| Crystal | Theory | Remark | Adsorption energy at the most stable site, relative to the isolated atom (positive = bound) [eV] | Relative energy of the permeation transition state (reference: isolated atom) [eV] | Most favourable site energy, adatom on the perfect sheet taken as zero [eV] | Energy of the penetration transition state referenced to the adatom on the pristine sheet [eV] |
|---|---|---|---|---|---|---|
| lone indium (In) atom on free-standing monolayer h-BN with an isolated B vacancy, lattice stretched 6% in both in-plane directions | rev-vdW-DF2 on r²SCAN+rVV10 geometries | the same calculation in r2SCAN+rVV10 missed its lab check | 6.91 | -6.90 | -6.55 | -6.54 |